Calculated properties

- La4Si2O7Se3 (space group I4_1/amd): r²SCAN highest polar longitudinal frequency 999 cm-1
- MnLa4OS6 (space group P6_3mc): r²SCAN and HSE06 highest polar longitudinal frequency 405 cm-1
- VMn2SbO6 (space group P2_1/c): r²SCAN+U and HSE06 highest polar longitudinal frequency 751 cm-1
- ZnSeO3 (space group Pbca): r²SCAN highest polar longitudinal frequency 863 cm-1
- CaBiO2F (space group P21/m): r²SCAN highest polar longitudinal frequency 661 cm-1
- V2OF7 (space group Cm): r²SCAN+U+rVV10 and HSE06 highest polar longitudinal frequency 1118 cm-1
- ZnBi2F8 (space group C2/m): r²SCAN highest polar longitudinal frequency 576 cm-1
- Mo2ZrO8 (space group C2/m): r²SCAN and r²SCAN+rVV10 highest polar longitudinal frequency 991 cm-1
- PdMg2O4 (space group Cmmm): r²SCAN highest polar longitudinal frequency 681 cm-1
- Zn2P2S7 (space group C2): r²SCAN highest polar longitudinal frequency 629 cm-1
- orthorhombic perovskite GaGdO3: GGA-PBEsol highest polar longitudinal frequency 623 cm-1
- Ge3N4 (space group I-43d): r²SCAN highest polar longitudinal frequency 884 cm-1
- K3LaAs2O8 (space group P2_1): r²SCAN highest polar longitudinal frequency 893 cm-1
- CaYON (space group P4/mmm): r²SCAN highest polar longitudinal frequency 571 cm-1
- Ni2Sr3O6 (space group R-3c): r²SCAN+U and HSE06 highest polar longitudinal frequency 623 cm-1
- MoO3 (space group P6_3): r²SCAN highest polar longitudinal frequency 939 cm-1
- stannite GaZn2CuS4: r²SCAN highest polar longitudinal frequency 379 cm-1
- VAgP2Se6 (space group P1): r²SCAN+rVV10 and HSE06 highest polar longitudinal frequency 498 cm-1
- Li8NbO6 (space group P-1): r²SCAN and HSE06 highest polar longitudinal frequency 800 cm-1
- CaZrSi2O7 (space group C2): r²SCAN highest polar longitudinal frequency 1103 cm-1
- LiMoO6P (space group P2_1/c): r²SCAN highest polar longitudinal frequency 1143 cm-1
- pyrochlore Hf2Y2O7 (space group Fd-3m): r²SCAN highest polar longitudinal frequency 689 cm-1
- Au2Cs2Se3 (space group C2/c): r²SCAN and r²SCAN+rVV10 highest polar longitudinal frequency 247 cm-1
- BiAsTeSe2 (space group R3m): r²SCAN and r²SCAN+rVV10 highest polar longitudinal frequency 212 cm-1
- 6H-perovskite Ru2MgBa3O9: r²SCAN and HSE06 highest polar longitudinal frequency 734 cm-1
- MoW2S6 (space group P3m1): r²SCAN and r²SCAN+rVV10 highest polar longitudinal frequency 473 cm-1
- MnMgO2 (space group R-3m): r²SCAN+U and HSE06 highest polar longitudinal frequency 652 cm-1
- SrAg6O4 (space group Pnna): r²SCAN highest polar longitudinal frequency 531 cm-1
- Al5P3S3 (space group Pmm2): r²SCAN highest polar longitudinal frequency 555 cm-1
- MgCaP2Se6 (space group R3): r²SCAN and r²SCAN+rVV10 highest polar longitudinal frequency 484 cm-1
- V3LaO9 (space group P2_1/m): r²SCAN highest polar longitudinal frequency 1033 cm-1
- Y2ZrS5 (space group Pnma): r²SCAN highest polar longitudinal frequency 368 cm-1